DFT results

Crystal	Space group	System	Theory	Remark	Result
tetragonal TmBi₂O₄Br	P4/mmm	(001)-plane biaxial strain: +0.75%	GGA-PBEsol	-	out-of-plane strain normal to (001) -0.625 %
tetragonal Cs₂YbCl₄	I4/mmm	(001)-plane biaxial strain: +1.5%	GGA-PBEsol	doubtful	average volume per atom 34 A^3/atom
trigonal SrCaLi₂P₂	P-3m1	-	PET-MAD-S 1.6 (machine-learned potential)	-	lowest zone-centre optic mode frequency (negative when imaginary) 111.2 1/cm
tetragonal In₂BP₃	I-4m2	(001)-plane biaxial strain: -1.5%	r²SCAN	-	average volume per atom 20 A^3/atom
tetragonal AuZn₂AlTe₄	I-42m	lattice fixed to that of AgZn₂AlTe₄	optPBE-vdW	without LO-TO splitting	ω_max(Γ) 291 1/cm
hexagonal Al₄SiC₄	-	under biaxial strain of +1.5% in the (0001) plane, other dimensions fixed	GGA-PBEsol	without LO-TO splitting	ω_max(Γ) 883 1/cm
monoclinic Ti₄PAsBi₂	P2/m	-	GGA-PBEsol	without LO-TO splitting	ω_max(Γ) 443 1/cm
cubic Y₂PtCu	Fm-3m	-	PET-OMAD-S (machine-learned potential)	-	aggregate compressional wave velocity VP 4.128 km/s; polycrystalline shear wave velocity 2.123 km/s; Debye temperature from elastic constants 260.0 K
monoclinic C₆Br₄O₆Ru₂	C2/m	under 1 GPa	HSE06+D3(BJ)	-	calculated energy band gap 3.5 eV
tetragonal TiIrRhIn	I-4m2	(001)-plane biaxial strain: -1%	HSE	-	average volume per atom 15 A^3/atom
monoclinic Ag₂CdGeS₂Te₂	C2	-	SOGGA	-	formation energy -0.2 eV per atom
monoclinic Mg₃CdSSeTe₂	Cm	under 2 GPa	PET-MAD-S 1.6 (machine-learned potential)	-	average volume per atom 28 A^3/atom
PbZrF6	Fm-3m	-	DFT-LDA	without LO-TO splitting	ω_max(Γ) 631 1/cm
orthorhombic Ti₄NiAg	Cmmm	lattice fixed to that of Ti₄PdAg	r²SCAN	-	lowest zone-centre optic mode frequency (negative when imaginary) -104.0 1/cm
tetragonal SrCu₂O₂	I4₁/amd	-	GGA-PBEsol	-	lowest zone-centre optic mode frequency (negative when imaginary) 51.95 1/cm; mean phonon thermal conductivity κph at a temperature of 300 K 2.240 W/(m K); phonon thermal conductivity perpendicular to the c-axis at 300 K 2.118 W/(m K); lattice thermal conductivity κL along c at 300 K 2.485 W/(m K); Tr(κL)/3 at 300 K with zero isotopic mass variance 2.247 W/(m K)
triclinic Cu₂TlAlSeS₃	P1	-	r2SCAN+rVV10+SOC	-	average volume per atom 21 A^3/atom
orthorhombic LaIrPt	Imma	-	GGA-PBEsol	-	average volume per atom 19 A^3/atom
tetragonal CsSnBr₃	I4/mcm	-	HSE	-	average volume per atom 40 A^3/atom
hexagonal KHIBr	P6₃mc	-	GGA-PBEsol	-	G_VRH 1.48 GPa; modulus of elasticity (Hill average) 4.19 GPa; ω_max(Γ) of the simulation cell 1460 1/cm; ΔE_mix vs. P63/mmc KHBr₂ and P63/mmc KHI₂ 2.342 meV atom⁻¹; Voigt-Reuss-Hill Poisson ratio ν_VRH 0.417; aggregate compressional wave velocity VP 2.022 km/s
orthorhombic PtPdAgGa	Cmm2	-	optB88-vdW	-	density of states N(E) averaged over approximately EF ± 0.4 eV 0.277 states/eV per atom
K2Mg2Si2O7	P-31m	at 4.5 GPa	SCAN0	-	calculated smallest valence-to-conduction band gap at the same k-point 8.582 eV
orthorhombic PNbO₄	Cmcm	-	GGA-PBEsol	-	effective mass of electrons 0.68 m₀
NbCuB	P-62m	-	MACE-MPA-0 (machine-learned potential)	-	bulk modulus K 214 GPa
NaCl-type LaO	-	(001)-plane biaxial strain: -1.5%	rVV10	-	average volume per atom 17 A^3/atom